TiAsCl (P3m1, #156), +1% biaxial strain in the (0001) plane by PBE+D3(BJ) => out-of-plane strain ε_⊥ for the (0001) orientation -0.438 %
IrFe (R-3m) by LDA => density of states within about 0.4 eV of the Fermi energy 1.042 states/eV per atom, maximum spin magnetic moment on a single atom 2.162 μ_B
ZrSi3C4 (P3m1, #156) by PET-MAD-S 1.6 (machine-learned potential) => lowest zone-centre optic mode frequency (negative when imaginary) -36.05 1/cm
IrNiGeSi (Pmc21, #26), -1.5% uniaxial strain along [010] by PET-OMAD-S (machine-learned potential) => volume 13.6 Å3/atom
bromine trifluoride (BrF3) (Cmc21, #36), +0.5% biaxial strain in the (001) plane by vdW-DF-C09 (remark: doubtful: it relaxed to a cell whose proportions differ from the given one's by over 8%) => electron effective mass m* 1.46 m₀
PtNiSi (F-43m, #216), at 2.5 GPa by MACE-MPA-0 (machine-learned potential) => lowest zone-centre optic mode frequency (negative when imaginary) 145.2 1/cm
Si7Ge (P-43m, #215) by GFN1-xTB (tight binding) => volume 22.3 Å3/atom
Tl4Ga4Se6TeS (Amm2, #38) by HSE06 => calculated bandgap energy 1.14 eV